Calculated properties

## tetragonal (P42/nmc) HfO2 with Zr on 25% of the cation sites, the dopants occupying adjacent cation planes in turn, normal to the b axis of the polar phase, fully relaxed Hf24Zr8O64 supercell
HSE06 on r2SCAN+rVV10 geometries results
calculated Eg (counting any defect levels): 6.12 eV

## hexagonal lanthanum sesquioxide, C_La
DFT (r2SCAN) results
nearest-neighbour C–O distance, charge state +1: 1.31 angstrom
Δr(C) from the lattice site, q = +1: 0.79 angstrom
nearest-neighbour C–O distance, charge state -1: 1.29 angstrom
Δr(C) from the lattice site, q = -1: 1.70 angstrom

## 4H-SiC in P63mc, Cl on C's site next to a vacancy of Si, 4H polytype, charge +2, spin 3/2, on the hexagonal site of Si and the quasi-cubic site of C, about Cs symmetry, nucleus: Si with 4 C at 1.85 to 1.90 Å, 1.85 Å from the atom with the most spin, mean of 2 alike
hybrid DFT (HSE06) results
remark: a state with opposed spins is lower; the ground state is unsure
atomic spin population (Voronoi partitioning): 0.010 electrons
PAW-sphere s spin population of the atom: -0.004 electrons
p contribution to the site's PAW-sphere spin magnetisation: -0.009 electrons
d-orbital spin population in the atom's PAW sphere: 0.011 electrons

## Sn in place of one Ru atom 2.2 Å below the Ru/Si-terminated CsCl-type RuSi(110) surface
RPBE on rescaled rev-vdW-DF2 geometries results
remark: the same calculation in rev-vdW-DF2 missed its lab check on pure metals; metastable, as a structure with a displaced host atom lies over 1 eV lower
impurity formation energy E_form for Sn in place of Ru, relative to the elemental solids α-Sn and Ru: 3.88 eV
segregation energy relative to the equivalent site 4.2 Å below the surface (negative if this site is favored): -0.98 eV

## carbon-doped HfO2, antipolar orthorhombic phase (Pbca), dopant concentration 3.12% of cation sites, no applied stress, one SQS realization with cell contents Hf31CO64
DFT (LDA) results
remark: not checked against measurements
pseudocubic short-axis length: 4.958 angstrom
intermediate edge length of the pseudocubic cell: 5.006 angstrom
longest pseudocubic lattice parameter: 5.174 angstrom

## bulk SnO2 (P42/mnm) in which Nb substitutes for 4.17 mol% of the Sn (dopant density 1.1×10²¹ cm⁻³), non-SOC calculation, ordered array of neutral impurities, host at its undoped r2SCAN lattice constants
LAK on r2SCAN geometries results
remark: not checked against measurements; dopant states pin the Fermi level, so the carrier count is an estimate
percentage contribution of niobium to the conduction band minimum (CBM): 2.0 %
CBM spin splitting (minority − majority): 0.018 eV

## Li3Al2 in R-3m, crystal structure from r2SCAN
DFT (PBEsol) results
resistivity–mean free path product for transport along a, constant-λ approximation: 15.9 ×10⁻¹⁶ Ω m²
c-axis ρ₀λ figure of merit in the constant-mean-free-path approximation: 18.8 ×10⁻¹⁶ Ω m²
resistivity × mean free path (constant MFP, based on direction-averaged conductivity): 16.8 ×10⁻¹⁶ Ω m²

## interstitial oxygen in amorphous InGaZnO4 quenched at 270 K/ps, at a site where it rests at charge 0 as a peroxide ion, with O bonded to In at 2.18 Å, In at 2.21 Å, and O bonded to In at 2.11 Å, Fermi level at the conduction band minimum, against ½O2
HSE06 (relaxed in HSE06) results
remark: a learned potential made the glass; not checked against measurements, and a related check on crystals missed; one site in one model
defect formation energy E^f[X^q] for q = 0: 0.91 eV
defect formation energy E^f[X^q] for q = -1: 0.58 eV
defect formation energy E^f[X^q] for q = -2: -0.91 eV

## bare TiN(100), reaction [C5H7O2]* + Mo(NtBu)2(NMe2)2 → NMe2* + [C5H7O2]Mo(NtBu)2(NMe2)* (Mo(NtBu)2(NMe2)2 = bis(tert-butylimido)bis(dimethylamido)molybdenum) at a full inhibitor layer of acetylacetone (enol) (bound by Hacac → C5H7O2* + ½ H2; 3.4 per nm²), 1.78 nm² cell
optB88-vdW//r2SCAN+rVV10 results
remark: not checked against measurements; from a constrained structure, not a true saddle; its electronic state is in doubt
activation barrier from the adsorbed state: 5.32 eV

## the C11b MoSi2(110) / about 10 Å of melt-quenched TiN / C11b MoSi2(110) junction, the lowest in energy of 3 small samples, listed from the bottom up, close-packed rows parallel
DFT (r2SCAN) results
remark: a learned potential made the glass
net Bader charge per unit area of the lower MoSi2: -0.1 e/nm²
areal Bader charge density of the TiN: 1.9 e/nm²
Bader-partitioned net charge per unit area of the upper MoSi2: -1.7 e/nm²

## gas-phase reaction Cr(CO)5(PF3) → Cr(CO)4(PF3) + CO
a collision-limit estimate on ωB97M(2)//PBE0-D3(BJ) results
remark: not checked against measurements
log10 k∞ (s⁻¹), upper bound, 200 °C: -3.6
log10 k∞ (s⁻¹), upper bound, 300 °C: 0.2
log10 k∞ (s⁻¹), upper bound, 400 °C: 2.8

## L21 LuAu2In, crystal structure from r2SCAN
DFT (PBEsol) results
specific Sharvin conductance, (001) plane: 0.682 ×10¹⁵ S/m²
specific Sharvin conductance, (110) plane: 0.689 ×10¹⁵ S/m²
specific Sharvin conductance, (111) plane: 0.727 ×10¹⁵ S/m²

## amorphous In-Ga mixed oxide with a molar In-to-Ga ratio of 2:1, In atom (bonded to 5 O at 2.04 to 2.24 Å), no defects, quench #1
LAK on r2SCAN geometries results
remark: such values missed their lab check, which had only other elements; a learned potential made the glass
¹¹⁵In C_Q: 215 MHz

## HfO2 in the antipolar Pbca structure, dual-substituted on the cation sublattice with 12.5% Lu and 12.5% Ta, no applied stress, one SQS realization with cell contents Hf24Lu4Ta4O64
DFT (PBEsol) results
remark: not checked against measurements
ΔE relative to the polar Pca2_1 phase: -15.4 meV per formula unit

## the reaction SiHN(CH3)2* → N(CH3)2* + SiH* on Si-terminated hexagonal MoSi2(10-11)
rev-vdW-DF2 results
remark: not checked against measurements
ΔE_rxn (species adsorbed separately): -0.05 eV

## anation of [Ce(H2O)8]³⁺ by C5H7O2⁻ in aqueous medium to yield [Ce(C5H7O2)(H2O)7]²⁺ and H2O, ligand, in any protonation state: acetylacetonate
PBE0-D3(BJ)/SMD//B3LYP-D4 with no outer waters results
remark: the same calculation in ωB97M-V/SMD missed its lab check; the method's mean absolute error on like measurements is 8.8 log units
binding constant expressed as log10 K at 25 °C: 13.6

## gas-phase dissociative ionization e⁻ + InF3(OMe2) → InF3 + Me2O⁺ + 2 e⁻
PBE0-D3(BJ)//ωB97X-D3(BJ) results
remark: not checked against measurements
0 K thermochemical limit for the reaction: 10.71 eV

## dissociation of Ta(NH3)F3* into Ta(NH2)F3* and H* on N-terminated ε-TaN(10-11)
RPBE//rev-vdW-DF2 results
remark: this method puts whole depositions too far uphill
ΔE_rxn (species adsorbed separately): -1.47 eV

## gas-phase reaction AsH2(SiMe3) → AsH2 + SiMe3
PBE0-D3(BJ) results
length of the As-Si bond to the dissociating ligand before dissociation: 2.375 angstrom
total Mayer-Wiberg bond order to the leaving ligand: 0.94
relaxed bond force constant k_relaxed for the bond that dissociates: 158 N/m
atoms-in-molecules (AIM) charge on the leaving ligand in the reactant: 0.51 e
ΔE_elec for dissociation into unrelaxed fragments: 292 kJ/mol

## lithium fluoride in Fm-3m, cleavage fracture on (110) planes, separated between two adjacent mixed Li–F layers, originally 1.41 Å apart
DFT (r2SCAN) results
rigid decohesion energy at an opening of 1.05 Å: 1.276 J/m^2
rigid decohesion energy at an opening of 1.4 Å: 1.590 J/m^2
rigid decohesion energy at an opening of 1.9 Å: 1.855 J/m^2
rigid decohesion energy at an opening of 2.6 Å: 2.018 J/m^2
rigid decohesion energy at an opening of 3.6 Å: 2.084 J/m^2
decohesion energy for complete rigid separation: 2.103 J/m^2

## reaction AsO2Cl(g) → AsO2(g) + Cl(g)
B2GP-PLYP-D3(BJ)//ωB97X-D3(BJ) results
remark: not checked against measurements
BDE(0 K): 2.56 eV

## MoO3(C2H4O2)²⁻ ion in water solution, distorted trigonal bipyramidal, singlet, ligand bound by 2 alcohol O; ligand, in any protonation state: ethylene glycol
ωB97M-V/SMD//B3LYP-D4 with no outer waters results
lowest Wiberg bond order from Mo to the ligand's alcohol O: 0.47
highest Wiberg bond order from Mo to the ligand's alcohol O: 0.54
lowest molybdenum–oxido Wiberg bond order: 1.38
maximum molybdenum–oxo bond order (Wiberg): 1.43

## amorphous In-Ga-Zn-O (In:Ga:Zn = 2:1:1), Zn atom (bonded to 4 O and 1 H; to 4 O without the defect; 1.88 Å from the defect) at an O vacancy holding one H (charge -1; as H on metal; the missing O was bonded to 3 In and 1 Zn; nearest metals In at 2.0 Å, In at 2.1 Å, Zn at 2.3 Å, In at 2.5 Å and Zn at 3.3 Å)
DFT (r2SCAN) results
remark: such values missed their lab check; a learned potential made the glass; it may ionize in a larger cell; metals trap two of the electrons, and in HSE06 such forms are almost never as stable as charge +1; includes a lasting rearrangement of the glass
⁶⁷Zn quadrupole coupling C_Q (eQV_zz/h): -22.3 MHz
EFG tensor asymmetry: 0.63

## organosilica glass (SiCOH) with Si:CH3 = 3:2 (model composition Si27C18O45H54), one CO2 molecule, energetically preferred site in one glass model, centered 2.52 Å from the nearest atom of the unperturbed network, closest approach O–H at 2.55 Å, guest at rest
r2SCAN+rVV10 results
remark: the glass is a bond-switching model
highest harmonic frequency from the guest-only partial Hessian: 2410 cm-1
2nd highest harmonic frequency from the guest-only partial Hessian: 1350 cm-1
ω_harm of the guest (3rd highest mode, fixed host): 640 cm-1
guest harm. vib. freq. (4th highest, glass fixed): 620 cm-1
guest harm. vib. freq. (5th highest, glass fixed): 150 cm-1
guest harm. vib. freq. (6th highest, glass fixed): 140 cm-1

## amorphous In-Ga mixed oxide with a molar In-to-Ga ratio of 1:1, Ga atom (bonded to 5 O at 1.89 to 2.12 Å), no defects, quench #2
HSE06 on r2SCAN geometries results
remark: such values missed their lab check; a learned potential made the glass
⁷¹Ga QCC (C_Q): -15.2 MHz

## wurtzite-structure AlN containing 16.7 at.% calcium and 16.7 at.% zirconium relative to total cations, (0001) film, in-plane biaxial strain 0%, a single quasi-random Al32Ca8Zr8N48 configuration
r2SCAN+rVV10 results
remark: not checked against measurements
unit-cell edge length a: 3.306 angstrom
c-axis length: 5.147 angstrom

## (0001)-oriented beta-Si3N4 with surface concentrations of 6.0 NH2/nm2 and 6.0 NH/nm2, reaction N-SiH2I* + H → N-SiHI* + H2 (hydrogen abstraction by a radical; following N-H* + SiH2I2 → N-SiH2I* + HI; the grafted Si is bonded to one NH of the surface), 1.50 nm² supercell
HSE06-D3(BJ)//r2SCAN+rVV10 with a ωB97M-V cluster correction results
remark: not checked against measurements; no saddle was found
overall barrier Eb (biggest climb from any state to a downstream state, up to and including desorption): 0.07 eV

## the gas-phase ligand exchange InF3 + Zn(C2H5)2 → In(C2H5)F2 + Zn(C2H5)F
PBE0-D3(BJ)//ωB97X-D3(BJ) results
remark: not checked against measurements
ΔrH(298 K): -86.9 kJ/mol

## O vacancy near the interface of monoclinic HfO2(001) on amorphous SiO2, 0.6 Å deep in the a-SiO2 layer measured from interface 1, bonded to 1 Hf and 1 Si
hybrid DFT (HSE06) results
remark: one site in one model; a metastable level; this method missed its lab check
vertical charge-transition level from +1 to +2, measured from the m-HfO2 valence-band maximum: 3.60 eV
Franck-Condon shift in the final state of the +1 → +2 charge transition: 1.27 eV
configuration coordinate displacement ΔQ for the +2/+1 transition: 3.6 amu^½ Å

## tetragonal germanium(IV) oxide, Si_Ge, neutral, defect concentration 1 × 10²⁰ cm⁻³
r2SCAN + T-matrix and Boltzmann transport results
remark: this method missed its lab check
mode-averaged phonon-defect scattering rate at ν = 1.5 THz: 0.094 ns⁻¹
mode-averaged phonon-defect scattering rate at ν = 2 THz: 0.27 ns⁻¹
mode-averaged phonon-defect scattering rate at ν = 3 THz: 1.2 ns⁻¹
mode-averaged phonon-defect scattering rate at ν = 4 THz: 4.7 ns⁻¹
mode-averaged phonon-defect scattering rate at ν = 6 THz: 33 ns⁻¹
mode-averaged phonon-defect scattering rate at ν = 8 THz: 68 ns⁻¹

## gas-phase reaction Nb(NtBu)(NMe2)3 → Nb(NtBu)H(NMe2)2 + MeN=CH2
transition-state theory on r2SCAN-D4//PBE0-D3(BJ) results
remark: not checked against measurements; the saddle lies below the separated products
lg(k∞/s⁻¹) at T = 200 °C: -6.6
lg(k∞/s⁻¹) at T = 300 °C: -3.1
lg(k∞/s⁻¹) at T = 400 °C: -0.6

## initially clean asymmetric-dimer Si(100)-p(2×2) with H added to a coverage of 3.4 × 10¹⁴ atoms/cm², recoil ejection of SiH from the surface, COM kick to SiH along the outward normal, 3 Si-Si bonds to slab, group's Si at depth 1.39 Å from topmost atom, A_cell = 1.18 nm², T = 0 K
r2SCAN molecular dynamics results
remark: this method missed its lab check on differences between elements' cohesive energies
recoil energy threshold: 9.47 eV
threshold recoil energy as a multiple of the removal energy without relaxation: 1.36